Computed values

| Compound | Symmetry | Functional | r2SCAN-calculated ε_inf |
|---|---|---|---|
| tetragonal CsInTe2 | I4/mcm, tetragonal | r2SCAN | 6.07 |
| Ni2In-type Rb2S | P63/mmc | r2SCAN | 3.52 |
| monoclinic Sr3Lu4O9 | C2/m, monoclinic | r2SCAN | 3.88 |
| YZn3N3 | P63/mmc | r2SCAN | 7.70 |
| tetragonal (NH4)2(Br2)Br2 | I4/mmm, tetragonal | r2SCAN | 4.13 |
| tetragonal lithium strontium orthosilicate (Li2SrSiO4) | I-42m, tetragonal | r2SCAN | 2.87 |
| Cs2AgAu | Fm-3m | r2SCAN | 7.31 |
| tetragonal ordered AlAs0.5P0.5 | I-42d, tetragonal | r2SCAN | 7.76 |
| Sr2CaBr6 | P21/c | r2SCAN | 3.20 |
| rhombohedral RbAsCl6 | R-3m, rhombohedral | r2SCAN | 3.38 |
| cubic Pb2Ac2O7 | Fd-3m, cubic | r2SCAN | 5.17 |
| tetragonal LaThI6 | I4/m, tetragonal | r2SCAN | 8.23 |